Task: estimate the PET-OMat-S (machine-learned potential) result for MgTe3 (space group P-421m).
Answer: lowest optical phonon frequency at Γ (imaginary shown as negative) 31.51 1/cm